When the complex formed by Ca on the Hf site and Li at an interstitial site in monoclinic HfO2 (defect charge of -1) is calculated with r2SCAN (remark: such values missed their lab check), the O 1s XPS binding energy shift from the pristine host (initial-state approximation, one atom 3.0 Å away from the defect center) is -0.45 eV, the O 1s XPS binding energy shift from the pristine host (initial-state approximation, one atom 3.3 Å away from the defect center) is -0.65 eV and the O 1s XPS binding energy shift from the pristine host (initial-state approximation, one atom 3.7 Å away from the defect center) is -0.09 eV.
We ran r2SCAN on the complex formed by Ge on the Zr site and Sr on the Zr site in m-ZrO2 (defect charge of -2) (remark: such values missed their lab check) and found that its initial-state O 1s BE shift vs. pristine bulk (one atom at 3.3 Å from the defect center, lower-valued of 2 distinct environments there) is -0.90 eV, its O 1s BE(defective) − BE(pristine), initial state only, single atom, higher-valued of 2 kinds of site at 3.3 Å from the defect centre is -0.81 eV, its initial-state O 1s BE shift vs. pristine bulk (one atom at 3.4 Å from the defect center, lower-valued of 2 distinct environments there) is -1.12 eV, its O 1s BE(defective) − BE(pristine), initial state only, single atom, higher-valued of 2 kinds of site at 3.4 Å from the defect centre is -0.11 eV, its O 1s XPS binding energy shift from the pristine host (initial-state approximation, one atom 3.8 Å away from the defect center) is 0.01 eV and its O 1s XPS binding energy shift from the pristine host (initial-state approximation, one atom 4.0 Å away from the defect center) is -0.70 eV.